DFT results

polar orthorhombic HfO$_2$ (Pca2$_1$), Ta-for-Hf substitution complexed with a Mg-for-Hf substitution (TaHf–MgHf) by HSE06 (remark: the host may rearrange around Mg_Hf(0)) -> binding energy E$_b$ (energy released on pairing) for neutral pair from neutral constituents 3.85 eV
monoclinic ZrO2 (P21/c), Al on Zr's site next to Mg on Zr's site by PBE0 (remark: the host may rearrange around Al_Zr–Mg_Zr(0)) -> binding energy E$_b$ (energy released on pairing) for Al$_\text{Zr}^{0}$ + Mg$_\text{Zr}^{0}$ → (Al$_\text{Zr}$–Mg$_\text{Zr}$)$^{0}$ 1.17 eV
alpha-quartz SiO2 (P3221), C on Si's site next to interstitial O by HSE06 -> binding energy E$_b$ (energy released on pairing) for Fermi level in the middle of the gap 1.16 eV, binding energy E$_b$ (energy released on pairing) for neutral pair from neutral constituents 1.16 eV
α-Al2O3 (R-3c), F on O's site next to interstitial O by r²SCAN (remark: the host may rearrange around F_O–O_i(+1)) -> binding energy E$_b$ (energy released on pairing) for F$_\text{O}^{+}$ + O$_\text{i}^{0}$ → (F$_\text{O}$–O$_\text{i}$)$^{+}$ 0.39 eV
wurtzite AlN, Sc-for-Al substitution complexed with a Sc-for-Al substitution (ScAl–ScAl) by HSE06 -> binding energy E$_b$ (energy released on pairing) for Fermi level at the valence band maximum -0.01 eV, binding energy E$_b$ (energy released on pairing) for Fermi level in the middle of the gap -0.01 eV, binding energy E$_b$ (energy released on pairing) for Fermi level at the conduction band minimum 0.36 eV, binding energy E$_b$ (energy released on pairing) for neutral pair from neutral constituents -0.01 eV
beta-Ga$_2$O$_3$ (C2/m), Ga-site vacancy complexed with a Be-for-Ga substitution (VGa–BeGa) by HSE06 (remark: Be_Ga–v_Ga(-4) may not be converged; Be_Ga–v_Ga can rearrange into a lower defect; v_Ga can rearrange into a lower defect) -> binding energy E$_b$ (energy released on pairing) for Fermi level at the conduction band minimum -0.86 eV